First-principles data

ordered Hf0.5Zr0.25Ti0.25O2 [#12], +1.5% biaxial strain in the (001) plane, other dimensions held
functional: optB88-vdW
calculated smallest direct gap: 2.419 eV

Au2CdPbS4 [Pmn21]
functional: GGA-PBEsol
formation energy: -0.15 eV/atom

C10H14O4Pt [P-1], at 3 GPa
functional: LDA
hole mass (harmonic mean over directions): 1.459 m_e

O6Sn2Zr [#162]
functional: GGA-PBEsol
static dielectric constant: 18.8

Te2Zr [#186]
functional: r2SCAN+D3(BJ)
volume: 31.5 Å³/atom

PbS6Sr5 [#162]
functional: r²SCAN
hole mass (harmonic mean over directions): 0.644 m_e
shear modulus (Hill average): 30.56 GPa
Young's modulus (Hill average): 76.63 GPa
elastic constant C11: 86.81 GPa
elastic constant C12: 36.53 GPa

Cr4InTe8 [#216], spins up-up-down-down
functional: r²SCAN
density of states within about 0.4 eV of the Fermi level: 0.340 states/eV per atom
largest spin moment on one atom: 2.930 μB
energy relative to the parallel start: 87.77 meV per Cr atom

N8Pb3Si3 [#174]
functional: PET-OMAD-S (machine-learned potential)
elastic constant C44: 47.83 GPa
Poisson's ratio (Hill average): 0.262
longitudinal speed of sound in a polycrystal: 5.276 km/s
transverse speed of sound in a polycrystal: 2.996 km/s
elastic Debye temperature: 415.1 K